crystal, symmetry, system, theory, remark, result
MgSc₃Pt₂, Pmc2₁, "Mg_Pt (q = 0) defect (next to 4 Mg and 5 Sc), 24-atom cell", HSE06 hybrid DFT, -, N(E) within ~0.4 eV of EF 0.590 states/eV per atom
Rh3CoAl4, P4/mmm, "Zn substituting for Al (8-fold site), 1 in 16", r2SCAN meta-GGA, -, N(E) within ~0.4 eV of EF 0.231 states/eV per atom; DOS spin polarization near EF 20.41 %; cell spin magnetic moment 1.557 μ_B; maximum atom-resolved spin moment 0.613 μ_B
Ga₂Al₂AsSb₃, P3m1, "Vac_Sb (q = 0) defect (next to 1 Al and 3 Ga), 32-atom cell", HSE06 hybrid DFT, -, N(E) within ~0.4 eV of EF 0.076 states/eV per atom
1T-niobium diselenide, P3̄m1, "Sc_Nb defect, 11.1% Sc", DFT-LDA, -, N(E) within ~0.4 eV of EF 0.533 states/eV per atom
TiO (titanium monoxide), P6̄2m, "Nb_Ti defect (3-fold site), 1 in 18", r2SCAN+SOC, "doubtful: the average over energy may be far from the value at the Fermi level itself, and can even change the other way", N(E) within ~0.4 eV of EF 0.357 states/eV per atom
Nb₂Fe₃Co, R3̄m, "Pd_Co defect, 1 in 4", r2SCAN meta-GGA, -, N(E) within ~0.4 eV of EF 1.045 states/eV per atom; DOS spin polarization near EF 10.36 %; cell spin magnetic moment 35.91 μ_B; maximum atom-resolved spin moment 2.666 μ_B
MgPtAgGa, F4̄3m, "In_Mg defect, 1 in 8", HSE06 hybrid DFT, -, N(E) within ~0.4 eV of EF 0.275 states/eV per atom
Pt₂Cu₃, Pm, -, HSE06 hybrid DFT, -, N(E) within ~0.4 eV of EF 0.356 states/eV per atom
Ba₃Cu₄P₄, P3̄m1, "Sr_Ba defect (site 2 of 2), 1 in 9", HSE06 hybrid DFT, -, N(E) within ~0.4 eV of EF 0.303 states/eV per atom
NiAs-type SnCu, P6₃/mmc, "As_Cu defect, 12.5% As", HSE06 hybrid DFT, -, N(E) within ~0.4 eV of EF 0.322 states/eV per atom
ScAg₄, I4/m, "Pb_Ag defect, 6.25% Pb", DFT-LDA, -, N(E) within ~0.4 eV of EF 0.362 states/eV per atom
NbNi₃Se₄, P4̄3m, -, DFT (PBEsol), "doubtful: the moment doesn't fit the electron count, so bands are partly filled on this k-mesh", N(E) within ~0.4 eV of EF 0.861 states/eV per atom; DOS spin polarization near EF -1.42 %; maximum atom-resolved spin moment 0.073 μ_B